DFT results

r2SCAN predicts that the (112) surface of CaPtIn2 in Cmcm has a WF of 3.9 eV.
r2SCAN gives the (101) face of β-zirconium monosilicide a WF of 4.1 eV.
r2SCAN gives the (0001) face of Zr2GeTe in P63/mmc a WF of 4.5 eV.
r2SCAN gives the (0001) face of Pt3GaB in R32 a WF of 5.0 eV.
r2SCAN gives the (101) face of TiIrSi in Pnma a WF of 4.2 eV.
r2SCAN predicts that the (010) face of Sc2Al3 in Fdd2 has a WF of 3.7 eV.
r2SCAN predicts that the (01-15) face of Hf2ZrCo9 in R-3m has a WF of 4.0 eV.
r2SCAN gives the (111) face of Ti2TaGe2 in P4/mbm a WF of 4.3 eV.
r2SCAN predicts that the (331) face of YPb3 in Pm-3m has a WF of 3.7 eV.
r2SCAN predicts that the (100) face of NbMnCo4 in F-43m has a WF of 4.3 eV.
r2SCAN+rVV10 predicts that the (20-21) face of D019 Ti3In in P63/mmc has a WF of 4.3 eV.
r2SCAN gives the (111) face of Mo2Si in I4/mcm a WF of 4.3 eV.
r2SCAN+rVV10 predicts that the (40-1) face of Pd5Te2 in C2/m has a WF of 4.8 eV.
r2SCAN predicts that the (102) face of MnCoGa2 in P4/mmm has a WF of 4.7 eV.
r2SCAN+rVV10 predicts that the (041) face of CaIrSn2 in Cmcm has a WF of 3.8 eV.
r2SCAN gives the (001) surface of Zr5AlSn2 in I4/mcm a WF of 3.6 eV.